SiHCl2 adsorbed at 5.7 Cl nm⁻² precoverage on the Ni-terminated δ-Ni2Si(100) surface (axes b<a<c) (periodic surface cell of 1.05 square nanometres) was studied in rev-vdW-DF2 (remark: the layer rearranges into a higher form than its reference, and a lower one may exist), where its shortest bond from adsorbate Si to surface Ni equals 2.25 Å, its shortest bond from adsorbate H to surface Ni equals 1.59 Å, its Cl-Si bond length within the adsorbate equals 2.06 Å and its Si-H bond length within the adsorbate equals 1.71 Å.